## Sn₃Ge₂S₁₀ (P3̄m1)
r²SCAN+rVV10 results
computed band gap: 0.9 eV

## ScAgTe₂ (P3̄m1)
TPSSh results
computed band gap: 0.7 eV